N12 predicts that Zr₂PdZn (P4/mmm, No. 123) has a formation enthalpy of -0.41 eV per atom.
r2SCAN gives Pb₃Ge₄S₃Se₄ (R3m, No. 160) a formation enthalpy of -0.35 eV per atom.